DFT results

a-ZrO2, reaction Zr-O + HBr → Zr-Br + H-O of one molecule with one Zr-O bond, one representative bond of length 2.38 Å between the attacked Zr (bound to 6 O) and the departing O (bound to 4 Zr, at 86°, 92° and 92° to the bond) | rev-vdW-DF2 on r²SCAN+rVV10 geometries (remark: the same calculation in r2SCAN+rVV10 missed its lab check on reaction energies; a learned potential made the glass; other bonds change too; the search is unsure in glasses with a metal; the molecule falls apart with no barrier) | overall reaction energy from the free gas molecule and guest-free glass to the product (negative if downhill) 1.92 eV
m-HfO2, complex formed by hafnium-site tin and hafnium-site yttrium, charge +1, spin 1, about C1 symmetry, nucleus: Sn with 6 O at 2.00 to 2.13 Å, part of the defect, 4.52 Å from the atom with the most spin | r²SCAN on HSE06 geometries | net unpaired spin inside the atomic Voronoi polyhedron -0.006 electrons
α-cristobalite SiO2(101) with 4.9 single silanols per nm², gain peak (mostly the O-H stretch of hydrogen-bonded OH bonded to Si) in the infrared difference spectrum (after less before, reacting groups only, field normal to the surface, 20 cm-1 line width) of the step O-HfI3* + NH3 → O-HfI2(NH2)* + HI (earlier: HfI4 binds at O-H and loses I as HI), 1.6 nm² cell | r²SCAN+rVV10 (remark: not checked against measurements; the product may have lower forms) | per-cell gain in infrared absorption intensity, given as that of one equally tall line 310 km/mol
amorphous Ga-Zn-O with Ga:Zn = 5:1, O atom (neighbours Ga at 1.82 Å (which has 4 O), Ga at 1.90 Å (4 O), Zn at 2.03 Å (4 O)), pristine structure from quench run 4, 1 eV line broadening, absolute energy scale set by the measured peak of ZnO | r²SCAN with a full core hole (remark: not checked against measurements; a learned potential made the glass) | O K-edge absorption intensity at the top of peak 1 of 4 (as a cross section) 1.12 Mb | maximum cross-section σ_max of O K-edge absorption peak 2 of 4 1.05 Mb | peak absorption cross section σ_peak at the oxygen K edge (3rd peak out of 4) 0.81 Mb | O K-edge NEXAFS peak height (absolute cross section, 4th of 4 peaks) 0.42 Mb
Si2N2O (space group Cmc21), Cr on Si's site, charge 0, spin 1, about C1 symmetry, nucleus: Si with 1 O at 1.62 Å and 3 N at 1.71 to 1.73 Å, 3.14 Å from the atom with the most spin | r²SCAN on HSE06 geometries (remark: the isotropic part lacks core polarization) | ²⁹Si Fermi contact term -10.6 MHz | A_dip(²⁹Si) (A∥ = A_iso + 2A_dip) -0.96 MHz
amorphous InGaZnO4 of low density (5.53 g/cm³), O atom (neighbours Zn at 1.89 Å (which has 4 O), Zn at 1.94 Å (4 O), In at 2.19 Å (6 O), In at 2.21 Å (5 O)), defect-free, quenched sample 5, 1 eV broadening, energy scale calibrated to ZnO's measured peak | r²SCAN with half a core hole (remark: not checked against measurements; a learned potential made the glass) | O K-edge absorption intensity at the top of peak 1 of 3 (as a cross section) 0.84 Mb | maximum cross-section σ_max of O K-edge absorption peak 2 of 3 0.98 Mb | peak absorption cross section σ_peak at the oxygen K edge (3rd peak out of 3) 0.79 Mb
water attack on cluster-modeled SiO2 (Si(OSiH3)(OH)2-OSiH3) with Si-O bond rupture in aqueous solution, 1 M etchant, no further explicit water, associative path | ωB97M-V/SMD//B3LYP-D4 (remark: this method missed its lab check; the change with temperature is unreliable) | largest free energy barrier at 80 °C measured from the reactants or any preceding minimum 149.6 kJ mol⁻¹ | log10(k_Eyring/s⁻¹) per bond at 80 °C in pure water -9.3 | largest free energy barrier at 160 °C measured from the reactants or any preceding minimum 158.8 kJ mol⁻¹ | log10(k_Eyring/s⁻¹) per bond at 160 °C in pure water -6.2
a bilayer of GaSe-type In2SeTe (Te-In-In-Se from the bottom) on GaSe-type In2SeTe (Se-In-In-Te from the bottom) in AbbA AccA stacking, sites lettered from the bottom, anions in capitals | r²SCAN+rVV10 (remark: not checked against measurements) | ΔE w.r.t. AbbA BaaB stacking 90.22 meV per unit cell | spacing of the atomic planes bounding the van der Waals gap 4.205 Å